According to r²SCAN+rVV10, Co2GeTe5 (C2/m) (remark: the magnetic order is undecided) has a largest atomic moment of 0.47 μB, a magnetisation of 0.02 T, a size of the spin polarisation at Fermi level of 4 % and a lead of parallel spins over the best other order of 2 meV per magnetic atom. At the DFT (r2SCAN) level, RuSr2O5 (P21/c) shows a largest atomic moment of 0.87 μB, a magnetisation of 0.00 T and a lead of parallel spins over the best other order of -7 meV per magnetic atom.